{"compound": "BaSrSn2N4", "space_group": "No. 82", "method": "rev-vdW-DF2", "remark": "doubtful: the cell and its end members may not have kept one structure", "ΔH_mix relative to BaSnN2 (I-42d) and SrSnN2 (I-42d) [meV per atom]": 10.78}